Q: What does HSE06 give for LiAlS₂ (R3m, no. 160)?
A: The density is 2.378 g/cm³, the mean distance to the nearest neighbour is 2.388 Å, the lattice constant a is 3.506 Å, the lattice constant c is 19.28 Å and the mean distance from the Li site to its 4 nearest neighbours is 2.436 Å.

Q: What does r2SCAN give for BaSrZr₂O₆ (Pmma, no. 51) (Pmma order with 67% unlike pairs)?
A: The density is 5.787 g/cm³, the mean distance to the nearest neighbour is 2.208 Å, the lattice constant a is 8.295 Å, the lattice constant b is 5.891 Å and the lattice constant c is 5.912 Å.

Measurements on Ca3P2 (trigonal, R3m) find a density of 2.51 g/cm³.
Q: What does HSE06 give for Ca₃P₂ (P6₃/mmc, no. 194)?
A: The density is 1.967 g/cm³, the mean distance to the nearest neighbour is 2.792 Å, the lattice constant a is 4.731 Å, the lattice constant c is 15.86 Å and the mean distance from the P site to its first shell of neighbours is 2.876 Å.

Q: What does HSE06 give for BaSr₃O₃ (Imm2, no. 44)?
A: The density is 3.841 g/cm³, the mean distance to the nearest neighbour is 2.440 Å, the lattice constant a is 8.148 Å, the lattice constant b is 8.229 Å and the lattice constant c is 11.56 Å.

Q: What does PBEsol give for LuAu₂ (P6/mmm, no. 191)?
A: The density is 15.83 g/cm³, the mean distance to the nearest neighbour is 2.824 Å, the lattice constant a is 4.638 Å, the lattice constant c is 3.204 Å and the mean distance from the Lu site to its 14 nearest neighbours is 3.132 Å.

Task: estimate the r2SCAN result for BaHOI (P6₃mc, no. 186).
Answer: density 4.409 g/cm³, mean distance to the nearest neighbour 1.973 Å, lattice constant a 4.527 Å, lattice constant c 11.93 Å and mean distance from the O site to its first shell of neighbours 0.972 Å

Q: What does HSE06 give for Sr₄GeS₅ (I4/m, no. 87)?
A: The density is 3.706 g/cm³, the mean distance to the nearest neighbour is 2.895 Å, the lattice constant a is 9.379 Å, the lattice constant c is 5.942 Å and the mean distance from the Ge site to its 6 nearest neighbours is 2.889 Å.

Task: estimate the r2SCAN result for Zn₃SnPb₂As₃Sb₃ (Cm, no. 8).
Answer: density 6.273 g/cm³, mean distance to the nearest neighbour 2.622 Å, lattice constant a 7.468 Å, lattice constant b 12.95 Å, lattice constant c 7.645 Å and β of the conventional cell 109.2 °

Q: What does r2SCAN give for Al₅PAs₂Sb₂ (I-4m2, no. 119)?
A: The density is 3.737 g/cm³, the mean distance to the nearest neighbour is 2.497 Å, the lattice constant a is 4.127 Å, the lattice constant c is 29.18 Å and the mean distance from the Al site to its 4 nearest neighbours is 2.530 Å.

Task: estimate the r2SCAN result for ZrPdAgTl (F-43m).
Answer: density 11.20 g/cm³, mean distance to the nearest neighbour 2.906 Å, lattice constant a 6.711 Å and mean distance from the Ag site to its 8 nearest neighbours 2.906 Å

Q: What does r2SCAN give for Sc2CS (P-4m2)?
A: The density is 2.815 g/cm³, the mean distance to the nearest neighbour is 2.268 Å, the lattice constant a is 3.690 Å, the lattice constant c is 5.804 Å and the mean distance from the Sc site to its 2 nearest neighbours is 2.177 Å.

Q: What does PBEsol give for Hg₄SeS (R-3m, no. 166)?
A: The density is 11.01 g/cm³, the mean distance to the nearest neighbour is 2.774 Å, the lattice constant a is 3.933 Å, the lattice constant c is 61.69 Å and the mean distance from the Hg site to its first shell of neighbours is 2.867 Å.

Task: estimate the HSE06 result for Sr4TeSe3 (Imma).
Answer: density 4.560 g/cm³, mean distance to the nearest neighbour 3.131 Å, lattice constant a 6.392 Å, lattice constant b 6.395 Å and lattice constant c 25.48 Å

Q: What does HSE06 give for Li2HgGeS2Se2 (Fmm2)?
A: The density is 4.609 g/cm³, the mean distance to the nearest neighbour is 2.357 Å, the lattice constant a is 7.954 Å, the lattice constant b is 8.124 Å, the lattice constant c is 11.36 Å and the mean distance from the Ge site to its 4 nearest neighbours is 2.294 Å.

Task: estimate the r2SCAN result for Mg6ZnGa2 (P-62m).
Answer: density 3.328 g/cm³, mean distance to the nearest neighbour 2.832 Å, lattice constant a 7.823 Å, lattice constant c 3.301 Å and mean distance from the Zn site to its 11 nearest neighbours 2.900 Å

Q: What does r²SCAN+rVV10 give for HfPtS₄ (P-3m1, no. 164)?
A: The density is 6.742 g/cm³, the mean distance to the nearest neighbour is 2.462 Å, the lattice constant a is 3.579 Å, the lattice constant c is 11.14 Å and the mean distance from the Hf site to its 6 nearest neighbours is 2.528 Å.

Q: What does r2SCAN give for MnFePdNi5 (Amm2)?
A: The density is 9.087 g/cm³, the mean distance to the nearest neighbour is 2.485 Å, the lattice constant a is 3.579 Å, the lattice constant b is 7.203 Å, the lattice constant c is 7.240 Å and the mean distance from the Pd site to its 12 nearest neighbours is 2.575 Å.

Task: estimate the r²SCAN+D3(BJ) result for Bi₄SSeTe₄ (Cm, no. 8).
Answer: density 7.504 g/cm³, mean distance to the nearest neighbour 2.972 Å, lattice constant a 20.36 Å, lattice constant b 4.294 Å, lattice constant c 7.433 Å and β of the conventional cell 97.06 °

Task: estimate the r2SCAN result for SrCuSi (P6₃/mmc, no. 194).
Answer: density 4.383 g/cm³, mean distance to the nearest neighbour 2.682 Å, lattice constant a 4.083 Å, lattice constant c 9.408 Å and mean distance from the Si site to its 3 nearest neighbours 2.357 Å

Task: estimate the r2SCAN result for LiFePb₂O₆ (I4/m, no. 87).
Answer: density 8.637 g/cm³, mean distance to the nearest neighbour 1.956 Å, lattice constant a 5.373 Å, lattice constant c 7.633 Å and mean distance from the Fe site to its 6 nearest neighbours 1.837 Å

Task: estimate the r2SCAN result for Y2ZnN (Cmcm).
Answer: density 5.676 g/cm³, mean distance to the nearest neighbour 2.512 Å, lattice constant a 3.473 Å, lattice constant b 18.12 Å, lattice constant c 4.783 Å and mean distance from the Y site to its first shell of neighbours 2.516 Å

Q: What does r2SCAN give for AlTa₂W₅ (Pm, no. 6)?
A: The density is 16.69 g/cm³, the mean distance to the nearest neighbour is 2.734 Å, the lattice constant a is 5.511 Å, the lattice constant b is 4.499 Å, the lattice constant c is 5.532 Å and the β of the conventional cell is 108.4 °.

Q: What does HSE06 give for SiGe (P6₃mc, no. 186)?
A: The density is 3.926 g/cm³, the mean distance to the nearest neighbour is 2.398 Å, the lattice constant a is 3.914 Å, the lattice constant c is 12.84 Å and the mean distance from the Ge site to its 4 nearest neighbours is 2.401 Å.

Task: estimate the r2SCAN result for In₅BP₅Sb (Pmm2, no. 25).
Answer: density 4.886 g/cm³, mean distance to the nearest neighbour 2.475 Å, lattice constant a 4.009 Å, lattice constant b 4.089 Å, lattice constant c 17.86 Å and mean distance from the B site to its 4 nearest neighbours 2.236 Å